First-principles data

[r2SCAN+rVV10] KBiTi2O6 (P4mm, no. 99): density = 5.90 g/cm³, energy above competing phases = -3 meV/atom, cohesive energy = 5.76 eV/atom [measured: K0.5Bi0.5TiO3 (alloy, tetragonal, P4mm): density = 5.77 g/cm³ (ceramic, 298 K, X-ray density, powder XRD Rietveld)]
[r²SCAN] LuPt (Pm-3m, no. 221): density = 15.57 g/cm³, energy above competing phases = 46 meV/atom, cohesive energy = 6.34 eV/atom, states at Fermi level = 0.48 per eV per atom
[r2SCAN+U] Lu2FeO5 (C2/c): density = 8.48 g/cm³, energy above competing phases = 102 meV/atom
[PBE] V5C4P (P-6m2): density = 5.66 g/cm³, energy above competing phases = 97 meV/atom, cohesive energy = 6.68 eV/atom, states at Fermi level = 0.64 per eV per atom
[r²SCAN] U2VC3 (R-3m): density = 12.46 g/cm³, energy above competing phases = 79 meV/atom, cohesive energy = 6.73 eV/atom, states at Fermi level = 0.92 per eV per atom
[r2SCAN+U] K2MoF6 (C2/m, no. 12): density = 2.82 g/cm³, energy above competing phases = 14 meV/atom
[r²SCAN] Ag2HgSF2 (Cmcm, no. 63): density = 7.07 g/cm³, energy above competing phases = 34 meV/atom, cohesive energy = 2.69 eV/atom
[r²SCAN] MgIr2Ga4 (P4/mmm, no. 123): density = 10.38 g/cm³, cohesive energy = 4.31 eV/atom, states at Fermi level = 0.397 per eV per atom
[r²SCAN] BaLu3ZrN5 (P21/m): density = 9.53 g/cm³, energy above competing phases = 83 meV/atom, cohesive energy = 6.24 eV/atom
[r²SCAN] BaIrP (P213, no. 198): density = 8.72 g/cm³, energy above competing phases = 19 meV/atom, cohesive energy = 5.26 eV/atom, states at Fermi level = 0.28 per eV per atom
[PBE] anatase hafnium(IV) oxide (I41/amd, no. 141): density = 8.13 g/cm³, cohesive energy = 7.68 eV/atom [measured: HfO2 (monoclinic, P21/c): cohesive energy = 7.81 eV per atom (atomization enthalpy at 298 K, thermochemical cycle); HfO2 (tetragonal, P42/nmc): density = 10010 kg/m³]
[r2SCAN+rVV10] Ruddlesden-Popper barium orthoplumbate (I4/mmm, no. 139): density = 7.39 g/cm³, energy above competing phases = -21 meV/atom, cohesive energy = 5.00 eV/atom [measured: density = 7.34 g/cm³ (tetragonal)]